Simulation summary

## NiAs-type titanium(II) selenide [P63/mmc]
DFT (r2SCAN) results
density of states within about 0.4 eV of the Fermi level: 0.672 states/eV per atom

## PbAt2, sheet, double layer, interlayer rotation 180°, At–At eclipsed across the interface
DFT-LDA results
calculated smallest direct gap: 1.964 eV

## Mn2CoNiSi2 [Pmc21], 1 + 1 superlattice
DFT (PBEsol) results
net magnetic moment: 0.9 μB/atom

## NbMo5 [C2/m]
PET-OMat-S (machine-learned potential) results
elastic Debye temperature: 419.4 K

## ordered Ta0.5Nb0.5Cr2 [F-43m]
SevenNet-l3i5 (machine-learned potential) results
volume: 14 Å³/atom

## Fe4Pt6CoNi [P4/mmm], superlattice with a 1 + 1 repeat
r2SCAN+rVV10 results
density of states within about 0.4 eV of the Fermi level: 0.735 states/eV per atom
spin polarisation near the Fermi level: -58.73 %
largest spin moment on one atom: 3.281 μB

## Si4N4SO [Cm]
MGGAC results
calculated band gap: 5.7 eV

## MoRh [P4/mmm]
DFT-LDA results
density of states within about 0.4 eV of the Fermi level: 0.643 states/eV per atom

## Mg2PtCu3 [R-3m]
MACE-MPA-0 (machine-learned potential) results
bulk modulus: 106 GPa

## Fe3Ge [Pm-3n]
DFT (PBEsol) results
formation energy: -0.1 eV/atom

## CaMgPN3 [Cm], 1 + 1 superlattice
PBEsol+D3(BJ) results
remark: doubtful: it includes the strain energy of another functional's geometry
formation energy: -1.1 eV/atom

## ZrGaSn2 [I4/mmm]
PET-OMAD-S (machine-learned potential) results
volume: 21 Å³/atom

## TiFe4Zn [F-43m]
v2-sregTM results
remark: doubtful
density of states within about 0.4 eV of the Fermi level: 0.687 states/eV per atom
spin polarisation near the Fermi level: -7.54 %
largest spin moment on one atom: 1.681 μB

## MnCo [Cmcm]
MACE-MPA-0 (machine-learned potential) results
volume: 11 Å³/atom

## SrY2Se4 [P2/m]
DFT (PBEsol) results
calculated band gap: 1.1 eV

## Ni4BC [P-3m1], 2 + 2 superlattice
SevenNet-0 (machine-learned potential) results
shear modulus (Hill average): 27.90 GPa
Young's modulus (Hill average): 79.02 GPa
Poisson's ratio (Hill average): 0.416
longitudinal speed of sound in a polycrystal: 5.079 km/s
transverse speed of sound in a polycrystal: 1.922 km/s
elastic Debye temperature: 307.2 K

## GaBiSe [C2/m]
HSE06+D3 results
density: 6.730 g/cm³
mean distance to the nearest neighbour: 2.565 Å
lattice constant a: 12.53 Å
lattice constant b: 3.985 Å
lattice constant c: 7.604 Å
β of the conventional cell: 111.5 °

## IrRhGe2 [Pmc21], superlattice with a 1 + 1 repeat
AM05 results
density of states within about 0.4 eV of the Fermi level: 0.494 states/eV per atom

## NiTe (nickel monotelluride), sheet, bilayer, parallel stacking, Te above subsurface Te
rVV10 results
density of states within about 0.2 eV of the Fermi level: 0.860 states/eV per atom
binding energy of the two layers: 0.623 J/m²

## HgP2 [P63/mmc]
DFT (PBEsol) results
remark: doubtful
calculated band gap: 0.0 eV

## LaRuIrAsSi [P4mm], superlattice with a 1 + 1 repeat
r2SCAN+rVV10 results
volume: 18 Å³/atom

## PbSnSSe [Cm]
r2SCAN+rVV10 results
volume: 27 Å³/atom

## TaAs2 (tantalum diarsenide) [C2/m]
DFT-LDA results
remark: doubtful: it includes the strain energy of another functional's geometry
formation energy: -0.5 eV/atom

## AgCu2I4 [P-42m]
PET-MAD-S 1.6 (machine-learned potential) results
formation energy: -0.4 eV/atom